DFT results

With DFT (r2SCAN), we obtain for a neutral Sn vacancy (site 2 of 2) in Li2SnS3 [C2/c] (24-atom cell, from the pure elements) a ΔE_f of 6.53 eV. With DFT (r2SCAN), we obtain for the Fe-Ru-Ir compound FeRu₂Ir₈ [#8] (remark: not the ground state; doubtful: it includes the strain energy of another functional's geometry) a mixing energy relative to Fe₃Ir₈ and Ru₃Ir₈ in the C2/m structure of 8.933 meV atom⁻¹. Calculations on a neutral La-on-Ag antisite defect (La_{Ag}) in lanthanum silver silicide (La₂AgSi) [#11] (32-atom cell, from the pure elements) with hybrid DFT (HSE06) (remark: doubtful: it includes the strain energy of another functional's geometry) yield a ΔE_f of 0.77 eV. With DFT (LDA), we obtain for a neutral O vacancy defect (Vac_{O}) (4-fold site) in lithium superoxide [#14] (24-atom cell) a total magnetic moment per cell of 1.917 μB and a highest spin moment of any atom of 0.381 μB. With r²SCAN+D3(BJ)-ATM, we obtain for a (100) slab of niobium titanium carbide (Nb₂Ti₃C₅) [#12] (8.9 Å film) an electronic density of states near the Fermi level (within about 0.2 eV) of 0.319 states/eV per atom. Calculations on a neutral F interstitial (Fᵢ) in Si₅C [#36] (60-atom cell) with DFT (LDA) yield an electronic density of states near the Fermi level (within about 0.4 eV) of 0.097 states/eV per atom. Calculations on a (100) slab of indium aluminum antimonide (In₃Al₂Sb₅) [#44] (6.8 Å film) with DFT (r2SCAN) yield a surface energy σ of 0.54 J m-2. With HSE06+D3, we obtain for a sheet of Hf2ZrTiS8 [Pm] (2 layers) an E_vac − E_CBM of 5.31 eV. Calculations on the Zr-Ta-Hg compound Zr₁₅TaHg₁₆ [#139] with DFT (r2SCAN) yield an a of 8.871 angstrom and a lattice constant c of 17.09 angstrom. With PBEsol+DMFT, we obtain for an atomically thin sheet of ruthenium diselenide [#12] (1 layer) a highest long-lived on-site d-electron moment in the paramagnetic (PM) phase of 0.000 μB and a largest instantaneous d-electron local moment of 1.486 μB. With DFT (r2SCAN), we obtain for a substitutional As impurity at the Al site (As_{Al}) in B20 PdAl (1 in 16) an electronic density of states near the Fermi level (within about 0.4 eV) of 0.177 states/eV per atom. With DFT (r2SCAN), we obtain for a (110) slab of HgZnSSe [#17] (16.3 Å film) a valence band maximum below the vacuum level of 5.79 eV. Calculations on C substituting for Si (site 1 of 4) in SiO2 [C2] (12.5% C) with DFT-PBEsol yield an average of the 4 shortest interatomic distances from the doping site of 1.392 angstrom and a relative change in mean atomic volume of -14.28 %. With HISS, we obtain for a (0001) slab of Sc-Pt-Ga compound ScPt₃Ga₃ [#148] (11.7 Å film) a computed energy band gap of 0.00 eV. Calculations on a neutral In vacancy defect (Vac_{In}) in Mg-Ti-Pd-In compound MgTiPdIn [#99] (32-atom cell, from the pure elements) with MACE-MPA-0 (machine-learned potential) yield a ΔE_f of 1.17 eV. Calculations on a substitutional Al impurity at the Fe site (Al_{Fe}) (8-fold site) in iron germanide (Fe₅Ge₃) [#193] (1 in 20) with r²SCAN+rVV10 (remark: doubtful: it includes the strain energy of another functional's geometry) yield a substitution energy E_sub of 0.75 eV. Calculations on molybdenum niobium arsenide (MoNbAs₃) [#12] with DFT-PBEsol yield a cell volume per atom of 17.8 Å³/atom. With hybrid DFT (HSE06), we obtain for a (101̄1) slab of Rh-Cu compound Rh₄Cu [#166] (4.6 Å film) an electronic density of states near the Fermi level (within about 0.2 eV) of 0.765 states/eV per atom. Calculations on a (112̄0) slab of RbAlPH [#186] (9.9 Å film) with DFT-PBEsol yield a surface energy σ of 0.53 J m-2. Calculations on indium hafnium tin oxide (In₄Hf₂SnO₁₂) [#1] with DFT (r2SCAN) (remark: doubtful) yield a harmonic mean of the directional hole effective masses of 2.728 m₀. Calculations on a film, in (110) orientation, of Ba-Ca-Zn compound BaCaZn (about 11 Å thick, with La for the outermost Ba) with HISS yield a computed energy band gap of 0.00 eV. Calculations on a substitutional Se impurity at the Si site (Se_{Si}) (site 1 of 2) in B₃Si [#74] (1 in 16) with DFT (r2SCAN) yield an a of 8.495 angstrom, a lattice constant b of 12.56 angstrom, a lattice constant c of 6.167 angstrom, an average of the 2 shortest interatomic distances from the doping site of 2.072 angstrom and a relative change in mean atomic volume of 0.941 %. Calculations on a (110) slab of titanium iridium oxide (Ti₃IrO) [#63] (8.6 Å film) with DFT (r2SCAN) (remark: doubtful: the cells may differ in a second way, such as a distortion that only some of them made, so their differences needn't come from the stated change) yield a work function φ of 3.09 eV. With DFT (r2SCAN), we obtain for a (100) slab of yttrium scandium antimonide (YScSb) [#129] (4.3 Å film) a work function φ of 3.41 eV.